DFT results

DD-r2SCANH predicts that In2S3 (R-3c, rhombohedral) has a calculated maximum gap around the Fermi energy of 1.716 eV and a calculated HOMO-LUMO gap of 1.716 eV. In the lab, In2S3 (β, I41/amd) shows a band gap of 2.0 eV. SevenNet-0 (machine-learned potential) gives LuScCu2O2S2 (P4mm, tetragonal) an atomic volume of 14 Å³ per atom. r²SCAN predicts that the (11-20) surface of MnFe2Co (P-6m2) (4.9 Å film) (remark: doubtful) has a surface energy γ of 1.8 J m-2. r2SCAN+D3(BJ) gives an atomically thin sheet of RhSb3S8 (R-3m, rhombohedral) (1-layer-thick film) an average distance from each atom to its closest neighbor of 2.474 angstrom, a vertical distance between the top and bottom atoms of 3.114 angstrom and a unit-cell edge length a of 7.226 angstrom.